DFT results

hexagonal Mg4In3 [P63/m, #176], (0001) surface, 5.3 Å film
functional: GGA-PBEsol
mean density of states in a window of roughly ±0.2 eV centred on EF: 0.511 states/eV per atom

tetragonal VWGeSi3 [P4mm, #99], (110) surface, 11.3 Å film
functional: LDA
mean density of states in a window of roughly ±0.2 eV centred on EF: 0.650 states/eV per atom

ScNbSi [P4/nmm], (100) surface, 3.8 Å film
functional: r²SCAN
mean density of states in a window of roughly ±0.2 eV centred on EF: 1.026 states/eV per atom

tetragonal LaNiSiN [P4/nmm, #129], (100) surface, 9.5 Å film
functional: r2SCAN+rVV10
mean density of states in a window of roughly ±0.2 eV centred on EF: 0.502 states/eV per atom

Y3Cu4Zn2 [C2/m], (110) surface, 11.6 Å film
functional: r²SCAN
mean density of states in a window of roughly ±0.2 eV centred on EF: 0.702 states/eV per atom

monoclinic NbWMoSe6 [Cm, #8], sheet, 2 layers
functional: HSE06+D3(BJ)
remark: doubtful: the average over energy may be far from the value at the Fermi level itself, and can even change the other way
mean density of states in a window of roughly ±0.2 eV centred on EF: 0.368 states/eV per atom

Ir5InAl4 [P4/mmm], (110) surface, 8.4 Å film
functional: GGA-PBEsol
mean density of states in a window of roughly ±0.2 eV centred on EF: 0.457 states/eV per atom

orthorhombic Fe5Si [Cmmm, #65], (010) surface, 11.8 Å film
functional: N12
mean density of states in a window of roughly ±0.2 eV centred on EF: 0.969 states/eV per atom
degree of spin polarisation around EF: 5.08 %
maximum atom-resolved spin moment: 2.287 Bohr magnetons